* MoNaRb2F6 in Fm-3m: GW (G0W0@r²SCAN) distance between the two spins' valence tops 4.65 eV